Simulation summary

SmYO$_2$Br$_2$ (#51)
functional: r2SCAN
compression modulus: 31 GPa

La2Th2TiN5 (Immm)
functional: PBEsol
compression modulus: 157 GPa

Y$_2$Ge$_3$Te$_6$ (#12)
functional: r²SCAN+rVV10
compression modulus: 40 GPa

V2Ga2C (P63/mmc)
functional: r2SCAN
compression modulus: 155 GPa

TbNiZn (#62)
functional: r2SCAN
compression modulus: 95 GPa

CaMg$_4$O$_5$ (#87)
functional: r2SCAN
compression modulus: 151 GPa

scandium oxyfluoride (ScOF) (#12)
functional: r²SCAN+rVV10
compression modulus: 84 GPa

Ta$_9$O$_{21}$(AsO$_4$) (#82)
functional: r2SCAN
compression modulus: 190 GPa

CsBa6TiRu4O18 (P-3m1)
functional: PBEsol
compression modulus: 71 GPa

Rb$_2$Ba$_4$Ti$_2$O$_9$ (#87)
functional: r2SCAN
compression modulus: 63 GPa

TiSe3 (P21/m)
functional: r²SCAN+rVV10
compression modulus: 39 GPa

TlAl$_7$Cr$_7$SnSb$_8$O$_{48}$ (#5)
functional: r²SCAN+U
compression modulus: 226 GPa

NbW2Se2S3Cl (R3m)
functional: r²SCAN+rVV10
compression modulus: 55 GPa

MgAl$_3$SnN$_5$ (#82)
functional: r2SCAN
compression modulus: 174 GPa

ordered Li$_4$GeTe$_{0.5}$Se$_{3.5}$ (#31)
functional: r²SCAN+rVV10
compression modulus: 24 GPa

Ba$_4$Pm$_2$Cu$_5$TaO$_{14}$ (#127)
functional: r2SCAN
compression modulus: 117 GPa

Ta$_4$C$_3$N (#194)
functional: r2SCAN
compression modulus: 340 GPa

ordered GeTe$_{0.4}$S$_{1.6}$ (#82)
functional: r2SCAN
compression modulus: 20 GPa

ordered ZnTe$_{0.5}$Se$_{0.5}$ (#160)
functional: r²SCAN+rVV10
compression modulus: 58 GPa

Na$_2$Mo$_3$O$_{10}$ (#15)
functional: r2SCAN
compression modulus: 32 GPa

Ti$_2$Hg$_2$N (#164)
functional: r2SCAN
compression modulus: 127 GPa

BaThSnO (#129)
functional: r²SCAN+rVV10
compression modulus: 56 GPa

BeSiB$_2$ (#141)
functional: r2SCAN
compression modulus: 172 GPa

Fe11Ti(PO4)8 (P-1)
functional: r²SCAN+U
compression modulus: 97 GPa